Pb5S3Te2 (space group R-3m), (11-20) surface, 6.5 Å film | GGA-PBEsol | work function 4.33 eV
YAuSn, (101̄0)-oriented slab, ≈8-Å-thick layer | GGA-PBEsol | mean density of states in a window of roughly ±0.2 eV centred on E_F 0.533 states/eV per atom
rhombohedral Al₂SeS (space group R3m), freestanding sheet, 2L | PBE+D3(BJ) (remark: doubtful) | ionization potential (IP) 5.73 eV
trigonal CdZnO₂ (space group P3m1) | LDA | incompressibility 128 GPa